HSE06 on r2SCAN geometries gives an extra Li atom in amorphous SiOCN with 11% H (charge 0, mean over cells' lowest sites) (remark: not checked against measurements; the glass is a bond-switching model; charge or spin leaves the guest in some cells) a solution energy (against a free Li atom) of -1.43 eV. DD-PBE0 on r2SCAN geometries gives an interstitial Al atom in borosilicate glass with a B:Si ratio of 4:15 (+1 charge state, Fermi level at the middle of the gap, averaged over supercells using the most stable site in each) (remark: not checked against measurements; the glass is a bond-switching model) a solution energy (against a free Al atom) of -2.59 eV. PBEsol on r2SCAN geometries predicts that an interstitial Sc atom in amorphous hydrogenated silicon carbonitride, a-SiCN:H, containing 39 at.% H (+1 charge state, Fermi level at the middle of the gap, averaged over supercells using the most stable site in each) (remark: not checked against measurements; the glass is a bond-switching model) has a solution energy (against bulk Sc) of -0.73 eV and a solution energy (against a free Sc atom) of -5.26 eV. PBEsol on r2SCAN geometries predicts that an Al dopant on a Si site in orthorhombic TiSi2 in Fddd, #70 (rich conditions defined by equilibrium with the elemental solids or by vacancy formation energies falling to zero, other intermetallic or compound phases disregarded) (remark: not checked against measurements) has a solution energy (Ti-rich, Al from bulk Al) of -0.38 eV and a solution energy (Si-rich, Al from bulk Al) of 0.62 eV. r2SCAN+rVV10 on r2SCAN geometries predicts that an interstitial Sr atom in amorphous hydrogenated silicon carbonitride, a-SiCN:H, containing 39 at.% H (total cell charge 0, mean over cells of the lowest-energy site) (remark: not checked against measurements; the glass is a bond-switching model) has a solution energy (against bulk Sr) of -1.24 eV and a solution energy (against a free Sr atom) of -3.21 eV. PBE0-D3(BJ) on r2SCAN+rVV10 geometries predicts that one triplet O2 molecule in hydrogen-free silicon oxycarbide glass with 9 atomic percent carbon (simulated as Si42C10O64) (deepest energy well in a single cell, centered 3.1 Å from the closest atom of the undisturbed matrix, with a closest O–O contact of 3.02 Å) (remark: not checked against measurements; the glass is a bond-switching model; the search can miss sites where the gas takes an electron or reacts) has a solution energy (from the free gas, negative if bound) of -0.20 eV. HSE06 on r2SCAN geometries gives Co_i in amorphous SiO2 (total cell charge 0, mean over cells of the lowest-energy site) (remark: not checked against measurements; a learned potential made the glass) a solution energy (against a free Co atom) of -0.63 eV. r2SCAN+rVV10 predicts that one Xe atom in H-containing amorphous SiOCN (11 at.% H, simulated as Si40O40N18C10H14) (guest in the most stable position of one cell, its centre 2.91 Å from the nearest atom of the empty glass, nearest guest–host pair Xe–H at 2.91 Å) (remark: not checked against measurements; the glass is a bond-switching model) has a solution energy (from the free gas, negative if bound) of -0.40 eV and a zero-point correction to the solution energy of 0.01 eV. PBEsol on rescaled r2SCAN geometries predicts that the C interstitial in cubic RuSi in Pm-3m, #221 (C in its ground-state site, adjacent to 2 Si and 4 Ru, diamond as the carbon reference state) (remark: not checked against measurements) has a solution energy (without zero-point energy) of 3.45 eV. PBEsol on r2SCAN geometries gives Hf on Ni's site in NiAl in Pm-3m (remark: not checked against measurements) a solution energy (against bulk Hf and bulk Ni) of 2.83 eV. DFT-r2SCAN gives Na on Si's site in CoSi2 in Fm-3m (remark: not checked against measurements) a solution energy (against bulk Na and bulk Si) of 3.51 eV. r2SCAN+rVV10 on rescaled r2SCAN geometries gives H trapped at a vacancy of Al in OsAl in Pm-3m (H next to 1 Os and 3 Al, one Os atom moved from its own site to a site of Al, including the vacancy's formation, H taken from H2 gas, removed Al referred to the pure element) (remark: not checked against measurements) a solution energy (without zero-point energy) of 2.96 eV and a solution energy (with zero-point energy from r2SCAN) of 3.03 eV. optB86b-vdW on r2SCAN geometries predicts that an Al dopant on a Ti site in hexagonal TiB2 in P6/mmm, #191 (rich conditions defined by equilibrium with the elemental solids or by vacancy formation energies falling to zero, other intermetallic or compound phases disregarded) (remark: not checked against measurements; may not be converged with the cell's size) has a solution energy (Ti-rich, Al from bulk Al) of 3.38 eV and a solution energy (B-rich, Al from bulk Al) of 0.09 eV. DFT-r2SCAN gives Pt_i in amorphous Pd78Cu6Si16 (relaxed from the largest voids, site-averaged) (remark: not checked against measurements; a learned potential made the glass) a solution energy (against bulk Pt) of 0.36 eV. r2SCAN+rVV10 predicts that one CO2 molecule in SiO2 (amorphous, ordinary density, from bond switching) (guest in the most stable position of one cell, its centre 2.68 Å from the nearest atom of the empty glass, nearest guest–host pair C–O at 2.73 Å) (remark: not checked against measurements; the glass is a bond-switching model) has a solution energy (from the free gas, negative if bound) of -0.57 eV and a zero-point correction to the solution energy of 0.03 eV. r2SCAN+rVV10 gives one CO2 molecule in SiO2 (amorphous, Si:OH = 6:1, model formula Si36O75H6) (guest in the most stable position of one cell, its centre 2.92 Å from the nearest atom of the empty glass, nearest guest–host pair O–H at 2.23 Å) (remark: not checked against measurements; the glass is a bond-switching model) a solution energy (from the free gas, negative if bound) of -0.60 eV and a zero-point correction to the solution energy of 0.02 eV.